| compound | space group | case | theory | remark | result |
|---|---|---|---|---|---|
| KLiS | P63/mmc | (11-20) surface, 6.2 Å film | r2SCAN+D3(BJ)-ATM | - | EA 1.7 eV |
| tetragonal Rh$_4$Cu$_5$ | I4/mmm | - | r2SCAN+rVV10 | - | density of states within about 0.4 eV of the Fermi energy 1.041 states/eV per atom |
| monoclinic Tm$_2$Si$_2$O$_7$ (110) surface | C2/m | thickness t = 5.3 Å | PBEsol | not the ground state | EA 5.8 eV |
| fergusonite YTaO$_4$ | C2/c | Cu substituting for Ta (CuTa), 25% Cu doping | HSE06 | doubtful: the cells may differ in a second way, such as a distortion that only some of them made, so their differences needn't come from the stated change | calculated energy separation between the highest filled and lowest empty states 2.299 eV |
| HgZn2SSe2 | Cm | neutral S vacancy, 36-atom cell | HSE06 | - | calculated largest gap near E$_F$ 1.804 eV; calculated energy separation between the highest filled and lowest empty states 1.804 eV |
| hexagonal Pd$_6$SiSb$_2$ (10$\bar{1}$0) surface | P$\bar{6}$2m | thickness t = 18.1 Å | HSE06 | - | density of states within about 0.2 eV of the Fermi energy 0.234 states/eV per atom |
| zinc-blende HgSe | - | Mg substituting for Hg (MgHg), on 1 of 16 sublattice sites | mTASK | - | calculated energy separation between the highest filled and lowest empty states 0.044 eV |
| orthorhombic TiTaPt$_2$AlCu$_3$ | Pmm2 | - | PBEsol | - | volume per atom 14 A^3/atom |
| monoclinic Cd$_5$ZnS$_5$Se | Cm | - | MACE-MPA-0+D3(BJ) (machine-learned potential) | - | Voigt–Reuss–Hill shear modulus 14.55 GPa; E$_{Hill}$ 40.22 GPa; Poisson's ratio (Hill) 0.382 |
| Sn8Ge2S9Se | P1 | neutral Se-on-S antisite (site 2 of 9), 40-atom cell, from the pure elements | PBEsol | - | energy of formation 0.1 eV |
| γ-Ni$_2$SiO$_4$ | - | Ag substituting for Si (AgSi), on 1 of 4 sublattice sites | PBEsol | - | substitution energy 7.1 eV |
| L12 AgCu$_3$ | Pm$\bar{3}$m | neutral Ag vacancy (VAg), 32-atom cell, Ag-rich growth conditions | r2SCAN+rVV10 | doubtful: it includes the strain energy of another functional's geometry | energy of formation 1.3 eV |